DFT-HSE06 gives a complex of Al-site Y and Al-site Ga in alpha-Al₂O₃ (R3̄c) (charge -1, spin 1/2, about C1 symmetry, nucleus: O with 3 Al at 1.82 to 2.01 Å, 2.27 Å from the atom with the most spin) (remark: this charge is never the stable one) a p-projected spin magnetization within the atom's PAW sphere of 0.039 electrons.